First-principles data

Calculations on a single Bi adatom on θ-TaN(0001), with a full layer of NH in the places of the next N (unreacted with the surface) with PBEsol (remark: the same calculation in r2SCAN+rVV10 missed its lab check; the intact adatom is only metastable; an idealized termination) yield an adatom binding energy E_b, free-atom reference (positive = bound) of 0.79 eV. Calculations on Ag at the coincidence interface of Mo(110) with N-terminated WC-type TaN(0001) (substituting on the most compressed Mo site, one solute atom per 1.05 nm², matched at 15:14 surface cells, rotated by 0.4°, TaN strained by 1.4% and -0.7%) with r2SCAN (remark: not checked against measurements; an idealized interface, with no sites tried inside the TaN) yield a ΔE_seg (bulk Mo substitutional reference, negative = exothermic segregation) of 0.32 eV. With r2SCAN molecular dynamics, we obtain for the C PKA in SiC (space group P6₃mc, No. 186) (4H structure, one of the nonequivalent lattice sites, 4-fold coordinated by Si, 192-atom simulation cell, T = 0 K, initial velocity along [0.01 0.04 -0.05 1] at 69° to a nearest-neighbor direction, aimed 0.1 Å wide of the Si atom 3.1 Å ahead) a maximum excursion d_max of the primary knock-on atom (PKA) following a recoil of 11.9 eV of 1.53 Å, a maximum excursion d_max of the primary knock-on atom (PKA) following a recoil of 14.3 eV of 1.66 Å, a maximum excursion d_max of the primary knock-on atom (PKA) following a recoil of 17.2 eV of 1.78 Å, a maximum excursion d_max of the primary knock-on atom (PKA) following a recoil of 20.6 eV of 1.87 Å, a maximum excursion d_max of the primary knock-on atom (PKA) following a recoil of 24.8 eV of 1.95 Å and a maximum excursion d_max of the primary knock-on atom (PKA) following a recoil of 29.7 eV of 2.02 Å. Calculations on Cl on O's site next to Mg on Al's site in alpha-Al2O3 (space group R-3c) (charge +1, spin 1/2, about C1 symmetry, nucleus: Cl with 3 Al at 2.13 to 2.26 Å and 1 Mg at 2.32 Å, part of the defect, 2.75 Å from the atom with the most spin) with r2SCAN on HSE06 geometries (remark: this charge is never the stable one) yield a ³⁵Cl quadrupole coupling constant of 14.3 MHz and a Voronoi atomic spin population ρ of 0.006 electrons. Calculations on an interstitial N2 molecule in amorphous Ga-Zn oxide (Ga:Zn = 1:5) (mean over sites beside voids) with DD-PBE0 (remark: a learned potential made the glass; not checked against measurements; a lower hop is often missed; one hop doesn't show how mobile it is) yield a minimum E_a for one intersite jump of N₂ (q = 0) of 1.54 eV. Calculations on a w-Al₀.₆₇Sc₀.₃₃N(0001) capacitor (Mo(110) electrodes, shorted, V = 0) (8 cation planes thick, ordered alloy with zigzag chains of the rarer cation, bcc Mo strained to fit the film, abrupt single-domain model, with Nb in place of the metal of the electrode's first plane at its top interface, polarized away from the top interface) with PBEsol on r2SCAN+rVV10 geometries (remark: not checked against measurements) yield a change in the top-interface n-type Schottky barrier height relative to the unmodified interface of -0.32 eV. Calculations on an N dangling bond plus added F (two Si back-bonds) near the Si₃N₄/GaN polar-face interfaces (GaN(0001̄)/a-Si₃N₄, N face, interface 2, distance 1.8 Å into a-Si₃N₄) with HSE06 (remark: one site in one model; a metastable level; a lower structure may be missing; a nearby site is lower; a lower state of another sort isn't counted; the carrier is trapped on other atoms nearby; this method missed its lab check) yield a +1/0 trap level above the GaN valence band edge of 1.04 eV. With RPBE//r2SCAN+rVV10, we obtain for the removal of one surface atom as Ag(g) on Ag(111) slab, initially bare, with F surface coverage of 1.2 atoms per square nanometre (lateral cell area of 0.86 nm²) (remark: not checked against measurements; an upper bound) a removal energy of the most easily removed site found, with surface species providing any ligands of 2.28 eV.